First-principles data

Cr2B (I4/mcm), Te replacing B (Te_B), 1 out of 8 / SG4 (remark: doubtful: it includes the strain energy of another functional's geometry) / substitutional energy: 6.29 eV
NbLaBa2O6 (C2/m), Pb replacing Nb (Pb_Nb), 1 out of 4 / DFT-LDA (remark: doubtful: it includes the strain energy of another functional's geometry) / substitutional energy: 8.65 eV
CuSr2O2Cl (R-3m), N replacing O (N_O), 1 out of 8 / r2SCAN meta-GGA / substitutional energy: 4.87 eV
Sc6WSb2 (P31m), Zr substituting for Sc (11-fold site), 1 in 18 / HSE06 hybrid DFT (remark: doubtful: it includes the strain energy of another functional's geometry) / substitutional energy: 0.46 eV
Cd3Zn5S6Te2 (P3m1), I substituting for S (site 2 of 6), 1 in 18 / PET-OMat-S (machine-learned potential) / substitutional energy: 1.05 eV
orthorhombic PtSi (Pnma), Nb substituting for Si, 1 in 16 / HSE06 hybrid DFT / substitutional energy: 1.48 eV
Au2Mg2Ba (I4/mmm), Ag replacing Au (Ag_Au), 1 out of 10 / PET-OMat-S (machine-learned potential) / substitutional energy: 0.97 eV
ZrRb2ClBr5 (I4mm), S replacing Cl (S_Cl), 1 out of 4 / PET-OMat-S (machine-learned potential) (remark: doubtful: the cell's symmetry or starting geometry may have kept it from a lower structure) / substitutional energy: 2.56 eV
fluorite-type In2Au, W replacing Au (W_Au), 1 out of 8 / MS-PBEl (remark: doubtful: it includes the strain energy of another functional's geometry) / substitutional energy: 3.48 eV
Ga3Se2S (P3m1), P replacing Se (P_Se) (site 4 of 4), 1 out of 12 / rVV10 / substitutional energy: 1.32 eV
Bi3Sb3Se2Te7 (P3m1), Br replacing Te (Br_Te) (site 7 of 7), 1 out of 21 / DFT-LDA / substitutional energy: -0.87 eV
Mo4S5Se2Te, Cl replacing Se (Cl_Se) (site 2 of 2) in a sheet, 1 out of 8 / r2SCAN+rVV10 (remark: doubtful: it includes the strain energy of another functional's geometry) / substitutional energy: 0.68 eV
Ti3Ir2NiAl3 (P-62m), Sn substituting for Al, 1 in 9 / PET-MAD-S 1.6 (machine-learned potential) / substitutional energy: 0.68 eV
Al2Fe3W2 (R3m), Co replacing Fe (Co_Fe) (site 3 of 3), 1 out of 12 / mBEEF (remark: doubtful: it includes the strain energy of another functional's geometry) / substitutional energy: -0.02 eV
Ba2CdS3 (Pnma), Sr substituting for Ba (10-fold site), 1 in 16 / DFT-LDA (remark: doubtful: it includes the strain energy of another functional's geometry) / substitutional energy: 0.20 eV
TiBaO3 (Pm), Ge replacing O (Ge_O) (next to 1 Ti), 1 out of 18 / DFT (PBEsol) / substitutional energy: 9.12 eV
CuBa2Si2O7 (P-42_1m), S replacing O (S_O) (site 1 of 3), 1 out of 28 / HSE06 hybrid DFT / substitutional energy: 4.36 eV
SrSn2Te3 (C2/m), P substituting for Te (site 1 of 2), 1 in 15 / r2SCAN meta-GGA / substitutional energy: 1.46 eV
Al7P6As (Imm2), Sn replacing Al (Sn_Al) (site 1 of 4), 1 out of 14 / HSE06 hybrid DFT (remark: doubtful: it includes the strain energy of another functional's geometry) / substitutional energy: 2.44 eV
Fe8Nb3Ta (R3m), Al replacing Fe (Al_Fe) (site 2 of 4), 1 out of 32 / MACE-MPA-0 (machine-learned potential) / substitutional energy: -0.63 eV
GaLa2Te (Cmcm), Cd replacing Ga (Cd_Ga), 1 out of 8 / PET-OMAD-S (machine-learned potential) / substitutional energy: 0.68 eV
ZrTl2Br6 (R-3), In replacing Tl (In_Tl), 1 out of 8 / DFT-LDA (remark: doubtful: it includes the strain energy of another functional's geometry) / substitutional energy: 0.28 eV
In2SiO5 (P-1), Pb substituting for In (site 4 of 4), 1 in 8 / SevenNet-0 (machine-learned potential) / substitutional energy: 2.15 eV
ZrSe3 (P2_1/m), Zn replacing Se (Zn_Se) (site 2 of 3), 1 out of 24 / rVV10 (remark: doubtful: a label or description may not fit the structure that was computed) / substitutional energy: 0.19 eV
SnTe2 (P6_3mc), Sb replacing Te (Sb_Te) (site 1 of 2), 1 out of 16 / r2SCAN+rVV10 / substitutional energy: 0.30 eV
AuRh3Y4 (P4/mmm), La replacing Y (La_Y) (13-fold site), 1 out of 16 / HSE06 hybrid DFT (remark: doubtful: it includes the strain energy of another functional's geometry) / substitutional energy: 0.58 eV
Sb4SeTe5 (Cm), I replacing Te (I_Te) (site 3 of 5), 1 out of 15 / DFT-LDA (remark: doubtful: it includes the strain energy of another functional's geometry) / substitutional energy: -0.41 eV
BiHf2Ba3O9 (P-3), Sr replacing Ba (Sr_Ba) (site 2 of 2), 1 out of 9 / DFT (PBEsol) / substitutional energy: 0.26 eV
CoSc7Cl12 (R-3), Ca replacing Sc (Ca_Sc) (next to 5 Cl and 1 Co), 1 out of 14 / r2SCAN meta-GGA / substitutional energy: -0.12 eV
In5PAs3Sb (C2), Ge replacing As (Ge_As) (site 2 of 3), 1 out of 9 / DFT (PBEsol) / substitutional energy: 1.13 eV
Ag3AsS4 (Pmn2_1), Na replacing Ag (Na_Ag) (site 2 of 2), 1 out of 12 / DFT-LDA (remark: doubtful: it includes the strain energy of another functional's geometry) / substitutional energy: -1.69 eV
In2CdS2Se2 (C2), Te replacing S (Te_S), 1 out of 10 / SevenNet-l3i5 (machine-learned potential) / substitutional energy: 0.41 eV